Within r2SCAN molecular dynamics, one impact of a neutral 6.8 eV Xe atom on Pt(111) without adsorbates (configuration of maximum force on the projectile, approach at 45° from perpendicular, extrapolated incoming path passing two first-layer Pt atoms at 1.63 and 1.95 Å, target temperature 0 K) (remark: one trajectory, not a mean) is found to have an instantaneous force on the projectile of 7.9 eV/Å, a projectile distance to the closest platinum atom of 2.30 Å, a height of the topmost host atom minus that of the projectile of -1.78 Å and a projectile KE of 3.49 eV.